Simulation summary

crystal & space group & case & method & result \\
\hline
rock salt SnAs & - & Si at the As position, sublattice concentration 1/16 & LDA & density of states within about 0.4 eV of the Fermi energy 0.353 states/eV per atom \\
Al3In & Pm-3m & - & revPBE & density of states within about 0.4 eV of the Fermi energy 0.448 states/eV per atom; mixing enthalpy (reference states: Al and In, both in space group Fm$\bar{3}$m) 177.1 meV atom⁻¹ \\